Formula & Case & Functional & Remark & Result \\
\hline
Mo/o-ZrO$_{2}$/Mo stack in short circuit ((001)-oriented Pca2_1 film, (110)-oriented metal) & 8 cation planes thick, bcc Mo strained to fit the film, abrupt single-domain model, polarization counted from cubic fluorite, with 1/2 N added for each outermost cation at its top interface, polarized away from the top interface & RPBE on r²SCAN+rVV10 geometries & not checked against measurements & top-interface CBO shift from the stoichiometric-interface value 0.09 eV \\
Si(100)-(2×1), with one F on each dimer atom & one impact of a neutral 25 eV Ne atom, incident along the normal, aimed at a point 0.1 Å from the highest Si atom, on a line that passes 0.59 Å from F 1.5 Å above the top and 0.10 Å from Si at the top, slab at 0 K, depths below the host's highest atom, negative above it & r²SCAN molecular dynamics & one trajectory, not a mean & instantaneous depth of the bombarding particle 0.8 fs into the trajectory -4.24 Å; instantaneous depth of the bombarding particle 5.1 fs into the trajectory -3.59 Å; instantaneous depth of the bombarding particle 9.3 fs into the trajectory -2.94 Å; instantaneous depth of the bombarding particle 13.4 fs into the trajectory -2.45 Å; instantaneous depth of the bombarding particle 15.9 fs into the trajectory -2.28 Å; instantaneous depth of the bombarding particle 23.6 fs into the trajectory -1.96 Å \\